Computed values

With r2SCAN+U, we obtain for Li₃MnV(P₂O₇)₂ [P1] a principal EFG component V_zz at the Mn site of 0.46 ×10²¹ V/m², a (V_xx − V_yy)/V_zz at the Mn site of 0.18, an absolute value of the nuclear quadrupole coupling constant of manganese of 3.68 MHz, a highest-frequency Mn NQR line of 1.10 MHz, a principal EFG component V_zz at the V site of -8.02 ×10²¹ V/m² and a (V_xx − V_yy)/V_zz at the V site of 0.45.